Calculated properties

compound  space group  system  method  remark  result
monoclinic HfO2  P21/c  Hg on Hf's site, charge -1, spin 1/2, about C1 symmetry, nucleus: O with 2 Hf at 2.06 to 2.08 Å and 1 Hg at 2.21 Å, with the most spin  r2SCAN on HSE06 geometries  in a test radical the isotropic part was over 25% off the all-electron value  ¹⁷O Fermi contact term -62.9 MHz; ¹⁷O anisotropic hfi parameter (A∥ − a)/2 -50.8 MHz
m-zirconium(IV) oxide  -  Pt_Zr center, charge -3, spin 1/2, about C1 symmetry, nucleus: O with 3 Zr at 2.03 to 2.25 Å, 5.02 Å from the atom with the most spin  r2SCAN on HSE06 geometries  this charge is never the stable one; in a test radical the isotropic part was over 25% off the all-electron value  ¹⁷O Fermi contact term -2.84 MHz; ¹⁷O anisotropic hfi parameter (A∥ − a)/2 -1.05 MHz
beta-gallium sesquioxide  C2/m, #12  (H_i + Ca_Ga) complex, charge +1, spin 1/2, on the Ga site with 6 O at a mean 2.00 Å, about C1 symmetry, nucleus: O with 2 Ga at 1.90 to 2.07 Å and 1 Ca at 2.31 Å, with the most spin  DFT-HSE06  -  ¹⁷O Fermi contact term -55.8 MHz; ¹⁷O anisotropic hfi parameter (A∥ − a)/2 -126 MHz; ¹⁷O quadrupole coupling constant -14.1 MHz; η_EFG 0.55; spin density integrated over the atom's Voronoi cell 0.848 electrons; l = 0 projected spin population in the atom's PAW sphere 0.013 electrons
α-aluminum(III) oxide  R-3c, #167  (Y_Al + Si_Al) complex, charge 0, spin 1/2, about C3 symmetry, nucleus: O with 4 Al at 1.86 to 2.00 Å, 4.91 Å from the atom with the most spin, mean of 3 alike  PBEsol on HSE06 geometries  this charge is never the stable one  ¹⁷O Fermi contact term -4.47 MHz; ¹⁷O anisotropic hfi parameter (A∥ − a)/2 -0.62 MHz; ¹⁷O quadrupole coupling constant 2.70 MHz; spin density integrated over the atom's Voronoi cell 0.004 electrons
magnesium monoxide  Fm-3m, #225  (Ti_Mg + Na_Mg) complex, charge 0, spin 1/2, about Cs symmetry, nucleus: O with 1 Ti at 1.98 Å, 4 Mg at 2.04 to 2.22 Å and 1 Na at 2.24 Å, 1.98 Å from the atom with the most spin  PBEsol on HSE06 geometries  -  ¹⁷O Fermi contact term 2.46 MHz; ¹⁷O anisotropic hfi parameter (A∥ − a)/2 0.64 MHz; ¹⁷O quadrupole coupling constant 1.06 MHz; spin density integrated over the atom's Voronoi cell -0.004 electrons